Calculated properties

At the MACE-MPA-0 (machine-learned potential) level, SnIn4Se7 (space group P-3m1) (remark: doubtful: it includes the strain energy of another functional's geometry) shows a ΔE_f of -0.48 eV atom⁻¹.